Calculated properties

r²SCAN-D4//ωB97X-D3(BJ) run on gas-phase ion-pair formation e⁻ + LaCl2(SMe) → LaCl(SMe)⁺ + Cl⁻ + e⁻ (remark: not checked against measurements) finished: 0 K thermochemical limit for the reaction = 7.25 eV
PBE0-D3(BJ)//ωB97X-D3(BJ) run on Ga(NH2)2⁻ formation through loss of neutral NH2 in DEA to gaseous Ga(NH2)3 (remark: not checked against measurements) finished: 0 K thermochemical limit for the reaction = 2.33 eV
B2GP-PLYP-D3(BJ)//ωB97X-D3(BJ) run on the gas-phase dissociative ionization e⁻ + Mo(NtBu)2(OH) → Mo(NtBu)2⁺ + OH + 2 e⁻ (remark: not checked against measurements; spin-contaminated) finished: 0 K thermochemical limit for the reaction = 11.32 eV
PBE0-D3(BJ)//ωB97X-D3(BJ) run on the gas-phase dissociative electron attachment e⁻ + NbOCl3 → NbOCl2⁻ + Cl (remark: not checked against measurements; a ground state's spin is unsure) finished: 0 K thermochemical limit for the reaction = 2.35 eV
ωB97M-V//ωB97X-D3(BJ) run on gas-phase reaction e + CF3CH2CH3 → CH3CHCF3 + H⁺ + 2e, parent molecule: 1,1,1-trifluoropropane finished: 0 K thermochemical limit for the reaction = 17.73 eV
ωB97M-V//ωB97X-D3(BJ) run on gas-phase dissociative electron attachment e⁻ + Hf(tBu)(OMe)3 → Hf(tBu)(OMe)2 + OCH3⁻ (remark: not checked against measurements) finished: 0 K thermochemical limit for the reaction = 3.93 eV
r²SCAN-D4//ωB97X-D3(BJ) run on dissociative ionization of gas-phase GeH2(NH2)2 by electron impact to give GeH(NH2)2⁺ + H + 2e⁻ (remark: not checked against measurements) finished: 0 K thermochemical limit for the reaction = 9.65 eV
PBE0-D3(BJ)//ωB97X-D3(BJ) run on gas-phase ion-pair formation e⁻ + Ir(C5Me5) → Ir⁻ + C5Me5⁺ + e⁻ (remark: not checked against measurements; a ground state's spin is unsure) finished: 0 K thermochemical limit for the reaction = 8.30 eV
r²SCAN-D4//ωB97X-D3(BJ) run on gas-phase reaction e + C2F3 → CF2C + F⁺ + 2e, parent molecule: trifluorovinyl radical (remark: not checked against measurements) finished: 0 K thermochemical limit for the reaction = 22.44 eV
CCSD(T)//ωB97X-D3(BJ) run on the gas-phase ion-pair formation e⁻ + GeMe2(SiH3) → GeMe2⁺ + SiH3⁻ + e⁻ (remark: not checked against measurements) finished: 0 K thermochemical limit for the reaction = 8.49 eV
PBE0-D3(BJ)//ωB97X-D3(BJ) run on gas-phase dissociative ionization e⁻ + SbEtCl2 → SbEtCl⁺ + Cl + 2 e⁻ (remark: not checked against measurements) finished: 0 K thermochemical limit for the reaction = 11.26 eV
ωB97M-V//ωB97X-D3(BJ) run on gas-phase reaction e + GeCl3(O2CH) → GeCl2(O2CH) + Cl⁺ + 2e (remark: not checked against measurements) finished: 0 K thermochemical limit for the reaction = 16.76 eV